{"compound": "C26H34N4O6S2", "space_group": "P-1", "method": "r²SCAN+rVV10 shifted to the HSE06 gap", "refractive index at 589 nm (at 11° from c)": 1.54, "refractive index at 589 nm (at 31° from a)": 1.82, "refractive index at 589 nm (at 59° from b)": 2.00}
{"compound": "AgMo2O8Rh", "space_group": "P-3m1", "method": "r²SCAN shifted to the HSE06 gap", "refractive index at 589 nm (across c)": 2.36, "refractive index at 589 nm (along c)": 2.22}
{"compound": "TlHgF6", "space_group": "P-1", "method": "r²SCAN+rVV10 shifted to the HSE06 gap", "refractive index at 589 nm (nearly perpendicular to the ac plane)": 1.85, "refractive index at 589 nm (at 25° from a)": 2.07, "refractive index at 589 nm (at 48° from c)": 3.14}
{"compound": "Cl6Cs2Cu2Pb", "space_group": "C2/m", "method": "r²SCAN+rVV10 shifted to the HSE06 gap", "refractive index at 589 nm (along c)": 1.90, "refractive index at 589 nm (along b)": 1.91, "refractive index at 589 nm (perpendicular to the bc plane)": 1.97}